an antiparallel bilayer of HfS2 in AbC CbA stacking, at -2% biaxial strain, sites lettered from the bottom, anions in capitals
functional: r2SCAN+rVV10
remark: not checked against measurements
total energy minus that of the AbC AcB-stacked structure: 60.63 meV per unit cell
vertical separation between the closest atomic planes of neighboring layers: 3.576 Å

anti-aligned PtS2 bilayer with a lateral offset midway between those of AbC AcB and AbC BaC stacking, at -4% biaxial strain, sites lettered from the bottom, anions in capitals
functional: HSE06-D3(BJ) on r2SCAN+rVV10 geometries
remark: not checked against measurements; sensitive to the layer spacing, which this method didn't relax
total energy minus that of the AbC AcB-stacked structure: 29.30 meV per unit cell

anti-aligned SnS2 bilayer with a lateral offset midway between those of AbC AcB and AbC BaC stacking, at +4% biaxial strain, sites lettered from the bottom, anions in capitals
functional: LDA
remark: not checked against measurements
total energy minus that of the AbC AcB-stacked structure: 31.50 meV per unit cell
vertical separation between the closest atomic planes of neighboring layers: 2.831 Å

anti-aligned ZrSe2 bilayer with a lateral offset midway between those of AbC AcB and AbC BaC stacking, at +4% biaxial strain, sites lettered from the bottom, anions in capitals
functional: LDA
remark: not checked against measurements
total energy minus that of the AbC AcB-stacked structure: 12.95 meV per unit cell
vertical separation between the closest atomic planes of neighboring layers: 3.029 Å

antiparallel bilayer of HfS2 on ZrS2 in AbC CbA stacking, sites lettered from the bottom, anions in capitals, strained to a common lattice
functional: HSE06-D3(BJ) on r2SCAN+rVV10 geometries
remark: not checked against measurements; sensitive to the layer spacing, which this method didn't relax
total energy minus that of the AbC AcB-stacked structure: 98.17 meV per unit cell

an antiparallel bilayer of SnSe2 midway between AbC AcB and AbC BaC stacking, at +4% biaxial strain, sites lettered from the bottom, anions in capitals
functional: rev-vdW-DF2
remark: not checked against measurements; sensitive to the choice of valence shells
total energy minus that of the AbC AcB-stacked structure: 38.10 meV per unit cell
vertical separation between the closest atomic planes of neighboring layers: 2.861 Å